* Rb2MoOCl5 (space group I4mm): DFT (r2SCAN) E$_{form}$ -1.84 eV/atom
* vanadium dioxide (space group Fm$\bar{3}$m): TPSS (remark: doubtful: it includes the strain energy of another functional's geometry) E$_{form}$ -2.09 eV/atom; vs experiment: VO2 (α): formation enthalpy = -714.1 kJ/mol, or -2.467 eV/atom (298 K)
* CrSiSe$_3$ (space group R$\bar{3}$): r²SCAN+rVV10 E$_{form}$ -0.66 eV/atom
* Rb2HCl (space group P4/mmm): DFT (r2SCAN) E$_{form}$ -1.22 eV/atom
* MoNb$_2$Si$_3$Ge$_3$ (space group C2): AM05 (remark: doubtful: it includes the strain energy of another functional's geometry) E$_{form}$ -0.49 eV/atom
* Pt$_2$Ni$_2$GeSi$_3$ (space group Pm): DFT-LDA E$_{form}$ -0.62 eV/atom
* Yb4As2O (space group I4/mmm): DFT (PBEsol) E$_{form}$ -1.95 eV/atom
* LaZnAg3Si2 (space group Amm2): DFT (r2SCAN) (remark: doubtful: it includes the strain energy of another functional's geometry) E$_{form}$ -0.32 eV/atom